When CaMgCd2Al2 [P-3m1] is calculated with SevenNet-0 (machine-learned potential), the C44 is 13.33 GPa, the Poisson's ratio (Hill) is 0.340, the longitudinal wave velocity of the polycrystalline aggregate is 4.061 km s⁻¹, the transverse sound velocity vt of the polycrystalline aggregate is 2.002 km s⁻¹ and the Debye temperature (elastic) is 237.4 K.